| Compound | Symmetry | System | Functional | Remark | Result |
|---|---|---|---|---|---|
| BaTi5O11 | P21/c | neutral Ba vacancy, 68-atom cell | PBEsol | doubtful | net μ_spin per cell 1.984 Bohr magnetons |
| AlSiCN | P3m1, trigonal | Si-site vanadium, 1/18 substitution | PBEsol | - | net μ_spin per cell 1 Bohr magnetons; largest on-site spin moment 0.729 Bohr magnetons |
| SnPb₃Se₂Te₂ | P4mm, tetragonal | neutral vacancy on the Te sublattice (next to 6 Pb), cell size N_atoms = 32 | HSE12 | doubtful | net μ_spin per cell 0.500 Bohr magnetons; largest on-site spin moment 0.112 Bohr magnetons |
| RuK₂Br₆ | C2/m, monoclinic | neutral vacancy on the K sublattice, cell size N_atoms = 36 | LC-ωPBE | - | net μ_spin per cell 9 Bohr magnetons; largest on-site spin moment 2.137 Bohr magnetons |
| Ru₄CeP₁₂ | Im3̄, cubic | neutral P-on-Ru antisite, cell size N_atoms = 34 | GAM | - | net μ_spin per cell 3 Bohr magnetons; largest on-site spin moment 1.245 Bohr magnetons |
| NiBa₃O₄ | R3̄c, rhombohedral | Ni-site Cr, 1/4 substitution | r2SCAN+rVV10 | - | net μ_spin per cell 8 Bohr magnetons; largest on-site spin moment 1.666 Bohr magnetons |
| ZnO | F-43m | As substituting for O, 1 in 16 | LAK | - | net μ_spin per cell 1 Bohr magnetons; largest on-site spin moment 0.272 Bohr magnetons |
| Al₅In₂P₃As₄ | R3m, rhombohedral | P-site Si (next to 4 Al), 1/9 substitution | LDA | doubtful: the moment doesn't fit the electron count, so bands are partly filled on this k-mesh | net μ_spin per cell 0.896 Bohr magnetons; largest on-site spin moment 0.234 Bohr magnetons |
| alpha-sodium monouranate | - | Na-site Sr, 1/8 substitution | PBEsol | - | net μ_spin per cell 1 Bohr magnetons; largest on-site spin moment 0.208 Bohr magnetons |
| LuScZrO5 | Cmc21 | neutral Sc vacancy, 32-atom cell | PBEsol | - | net μ_spin per cell 3 Bohr magnetons; largest on-site spin moment 0.559 Bohr magnetons |
| monoclinic AlNbO4 | C2/m | Ir substituting for Nb, 25% Ir | BEEF-vdW | - | net μ_spin per cell 2 Bohr magnetons; largest on-site spin moment 1.036 Bohr magnetons |
| InAl2BP4 | R3m | neutral B vacancy, 32-atom cell | PBEsol | doubtful | net μ_spin per cell 0.497 Bohr magnetons; largest on-site spin moment 0.050 Bohr magnetons |